formula  space group  case  theory  remark  result
Pd2Se3  #167  Te dopant on a Se site, sublattice concentration 1/24  MACE-MPA-0 (machine-learned potential)  -  substitutional energy -0.10 eV
CaMg4Pd2(0 0 1)  #136  film thickness 4.4 Å  MACE-MPA-0 (machine-learned potential)  -  surface energy γ 0.80 J m-2
Zr4CoPd(1 0 1)  #124  film thickness 8.3 Å  PBEsol  -  work function Φ 3.63 eV
Hf2Ta2NbC5(1 1 0)  #139  film thickness 9.0 Å  PBEsol  -  work function Φ 3.54 eV
ErCuPb(10-10)  #186  film thickness 3.9 Å  PBEsol  -  mean density of states in a window of roughly ±0.2 eV centred on E_F 3.040 states/eV per atom; spin polarization ratio near the Fermi energy -79.64 %; maximum local spin moment 2.395 Bohr magnetons
YSeF(11-20)  #194  film thickness 7.9 Å  PBEsol  -  VBM depth below vacuum 5.47 eV
W2Mo2GeSi7  #99  neutral antisite Ge on the Mo sublattice (next to 10 Si), 48-atom supercell, referenced to the pure elements  r2SCAN  -  defect formation enthalpy ΔH_f 6.56 eV
vacancy-ordered double perovskite Cs2ZrCl6(1 1 1)  -  film thickness 12.0 Å  HSE06  -  surface energy γ 0.05 J m-2
LaYO2Te  #107  -  rVV10  -  directionally averaged hole effective mass (harmonic mean) 0.489 m0
Co5Si3  #193  neutral Co monovacancy (15-fold site), calculated in a cell of 32 atoms  PBEsol  -  average nearest-neighbor outward relaxation at the defect site -0.003 angstrom; largest host-atom relaxation distance 0.235 angstrom
FeAlGe(0 0 1)  #129  film thickness 5.5 Å  mTASK  -  work function Φ 3.43 eV
Sc4Ru7Ge6  #229  Ir dopant on a Ru site (6-fold site), sublattice concentration 1/14  PBEsol  -  mean density of states in a window of roughly ±0.4 eV centred on E_F 0.717 states/eV per atom
CoNi2Se4(0 1 0)  #12  film thickness 9.0 Å  PBEsol  -  work function Φ 4.97 eV
Cr3Al4  #139  -  PET-OMat-S (machine-learned potential)  -  bulk modulus B_0 139 GPa
alpha-MoTe2  -  Pb dopant on a Mo site, sublattice concentration 1/8  LDA  doubtful: it includes the strain energy of another functional's geometry  substitutional energy 3.53 eV
Hf4PtAu7Al4  Imm2  close pair  HSE06  -  mean density of states in a window of roughly ±0.4 eV centred on E_F 0.223 states/eV per atom
HfTiMoSi6  P2  Sc substituting for Ti, 1 in 4  r2SCAN  -  mean density of states in a window of roughly ±0.4 eV centred on E_F 0.277 states/eV per atom
Sr2Cu  -  (110) film, about 8 Å thick  LDA  -  mean density of states in a window of roughly ±0.2 eV centred on E_F 1.065 states/eV per atom
Ti2Ta2Ge3Si5  C2  -  MS1  -  mean density of states in a window of roughly ±0.4 eV centred on E_F 0.304 states/eV per atom
Rh2In5(1 1 0)  #12  film thickness 11.1 Å  LDA  -  mean density of states in a window of roughly ±0.2 eV centred on E_F 0.481 states/eV per atom
Ba5BiSbO2  #8  -  PBEsol  -  electron band mass 0.73 m0
LaTaSi3  -  slab model of the (11-20) surface, thickness ≈ 9 Å, indices referred to the ordered cell, Sn substituted for the outermost Si  PBEsol  -  work function Φ 4.21 eV
MgHg2Te3  #156  Bi dopant on a Te site (site 3 of 6), sublattice concentration 1/18  r2SCAN  -  substitutional energy 1.60 eV
MgZn3Se2Te2  #35  -  rev-vdW-DF2  -  calculated band-gap energy 1.02 eV
Fe3Co2Pt3Ni4  Pmm2  Ga substituting for Ni (next to 4 Fe, 2 Ni and 6 Pt), 1 in 16  r2SCAN  -  mean density of states in a window of roughly ±0.4 eV centred on E_F 0.505 states/eV per atom; spin polarization ratio near the Fermi energy -42.80 %; net μ_spin per cell 67.07 Bohr magnetons; maximum local spin moment 3.372 Bohr magnetons
Ti4Nb3(1 1 0)  #139  film thickness 4.6 Å  HSE06  -  work function Φ 4.38 eV
PtAu3Pd2Cu6  #107  -  EAM (force field)  doubtful: it relaxed to a cell whose proportions differ from the given one's by over 8%  average volume per atom 13.8 Å3/atom
WMo2CrN4  #156  Sn dopant on a Cr site (site 1 of 2), x_Sn = 25%  PBEsol  -  mean density of states in a window of roughly ±0.4 eV centred on E_F 0.456 states/eV per atom; spin polarization ratio near the Fermi energy 5.27 %
ordered Mg0.2Zn0.8Zr(1 0 1)  #123  film thickness 13.0 Å  LDA  -  work function Φ 4.13 eV
SnPt2S2Se4  C2/m  -  TASK  -  calculated largest gap near E_F 0.958 eV; calculated occupied-unoccupied gap 0.958 eV
Pd9Au2Ag  #123  -  PBEsol  -  mean density of states in a window of roughly ±0.4 eV centred on E_F 1.240 states/eV per atom
WInO4  #47  -  r2SCAN  -  density 8.179 g/cm3; average distance from each atom to its closest neighbor 1.966 angstrom; lattice parameter a 3.074 angstrom; unit-cell edge length b 6.804 angstrom; unit cell dimension c 7.041 angstrom; mean bond length at the In site for 6-fold coordination 2.160 angstrom